Computed values

Calculations on the point defect K(Mg) in H4K2Mg (space group I4/mmm) (in equilibrium with the host's decomposition products) with r2SCAN with HSE06 band edges (remark: further charges may be stable) yield a formation energy with Fermi level in mid gap of 2.45 eV. Calculations on the point defect N(i) in distorted antiperovskite AsCa3N (under the most favorable growth conditions for the defect) with r2SCAN with HSE06 band edges (remark: further charges may be stable) yield a formation energy with Fermi level in mid gap of 1.56 eV. With r2SCAN with HSE06 band edges, we obtain for the point defect H(i) in orthorhombic lanthanum lutetium oxide (under the most favorable growth conditions for the defect) (remark: further charges may be stable) a formation energy with Fermi level in mid gap of 1.54 eV. Calculations on the point defect La(Sr) in Au2O4Sr (space group I4_1/a) (in equilibrium with the host's decomposition products) with r2SCAN with HSE06 band edges (remark: further charges may be stable) yield a formation energy with Fermi level in mid gap of 0.28 eV. Calculations on Dy vacancy in BaDy2PdO5 (space group P4/mbm) (in the growth that favours it most) with r2SCAN with HSE06 band edges (remark: further charges may be stable) yield a formation energy with Fermi level in mid gap of 0.47 eV. With r2SCAN+rVV10 with HSE06 band edges, we obtain for N vacancy in alpha-TiNBr (space group Pmmn) (in equilibrium with the phases into which the crystal would decompose) (remark: further charges may be stable) a formation energy with Fermi level in mid gap of 0.15 eV. Calculations on the point defect Eu(Ba) in Ba2Bi2Mg (space group Cmc2_1) (Wyck. 4a, frac. coords. 0 0.03 0, most defect-favoring growth limit) with r2SCAN+rVV10 with HSE06 band edges (remark: further charges may be stable) yield a formation energy with Fermi level in mid gap of 0.05 eV. Calculations on H vacancy in C28H16Cu2FeN12 (space group P-1) (site 2i at 0.17 0.49 0.91, in equilibrium with the phases into which the crystal would decompose) with r2SCAN+rVV10 with HSE06 band edges yield a formation energy with Fermi level in mid gap of 1.91 eV. Calculations on F on Se's site in alpha-SnSe (space group Pnma) (in the growth that favours it most) with r2SCAN+rVV10 with HSE06 band edges (remark: further charges may be stable) yield a formation energy with Fermi level in mid gap of 0.82 eV. Calculations on the point defect Se(As) in LaAs2 (lanthanum diarsenide) (space group Cc) (Wyck. 4a, frac. coords. 0.2 0.38 0.1, most defect-favoring growth limit) with r2SCAN with HSE06 band edges (remark: further charges may be stable) yield a formation energy with Fermi level in mid gap of 0.27 eV. With r2SCAN with HSE06 band edges, we obtain for the point defect N(i) in N2WZn (space group P6_3/mmc) (in equilibrium with the host's decomposition products) (remark: further charges may be stable) a formation energy with Fermi level in mid gap of 3.37 eV. With r2SCAN+rVV10 with HSE06 band edges, we obtain for the point defect Si(Ga) in AlCu2GaTe4 (space group I-4) (under the most favorable growth conditions for the defect) a formation energy with Fermi level in mid gap of 0.86 eV. Calculations on the point defect V(Se) in Ba3BrInSe4 (space group I4/mcm) (under the most favorable growth conditions for the defect) with r2SCAN+rVV10 with HSE06 band edges yield a formation energy with Fermi level in mid gap of 1.24 eV. Calculations on I on Te's site in trigonal Te (space group P3121) (in the growth that favours it most) with r2SCAN+rVV10 with HSE06 band edges (remark: further charges may be stable) yield a formation energy with Fermi level in mid gap of 1.42 eV. With r2SCAN with HSE06 band edges, we obtain for the point defect La(Ca) in Ca3OSi (space group Pnma) (Wyckoff position 4c at (-0.0, 0.25, 0.04), growth conditions giving the defect its lowest formation energy) (remark: further charges may be stable) a formation energy with Fermi level in mid gap of 0.44 eV. Calculations on the point defect Mg(Na) in Na4GeO4 (sodium orthogermanate) (space group P-1) (2i site at (0.26, 0.24, 0.01), under the growth conditions most favorable for the defect) with r2SCAN with HSE06 band edges yield a formation energy with Fermi level in mid gap of -0.28 eV. With r2SCAN with HSE06 band edges, we obtain for the point defect H(i) in Cu2SSe3SnZn (space group P1) (under the most favorable growth conditions for the defect) a formation energy with Fermi level in mid gap of 1.47 eV. With r2SCAN with HSE06 band edges, we obtain for the point defect V(Sm) in K3O8P2Sm (space group P2_1/m) (under the most favorable growth conditions for the defect) (remark: further charges may be stable; By its imaginary polar vibration the perfect crystal would distort at 0 K, and these numbers are for the undistorted form) a formation energy with Fermi level in mid gap of -0.45 eV. With r2SCAN with HSE06 band edges, we obtain for the point defect Pm(Cu) in orthorhombic CZGS (under the most favorable growth conditions for the defect) (remark: further charges may be stable) a formation energy with Fermi level in mid gap of 3.53 eV. Calculations on Sn on W's site in 2H-WSe2 (space group P63/mmc) (in the growth that favours it most) with r2SCAN+rVV10 with HSE06 band edges yield a formation energy with Fermi level in mid gap of 3.46 eV. Calculations on Li on Zn's site in CdZnTe2 (space group Cm) (site 2a at 0.49 0 0.49, in the growth that favours it most) with r2SCAN+rVV10 with HSE06 band edges yield a formation energy with Fermi level in mid gap of -0.15 eV. With r2SCAN with HSE06 band edges, we obtain for the point defect V(Ta) in AsRuTa (space group F-43m) (under the most favorable growth conditions for the defect) a formation energy with Fermi level in mid gap of 1.74 eV. Calculations on Ti vacancy in Bi6Ti3TeO18 (space group P1) (site 1a at 0.36 0.04 0.78, in the growth that favours it most) with r2SCAN with HSE06 band edges yield a formation energy with Fermi level in mid gap of 2.94 eV. Calculations on the point defect V(S) in HfS3 (hafnium trisulphide) (space group P2_1/m) (2e site at (0.62, 0.25, 0.83), most favorable growth conditions for the defect) with r2SCAN+rVV10 with HSE06 band edges yield a formation energy with Fermi level in mid gap of 0.25 eV.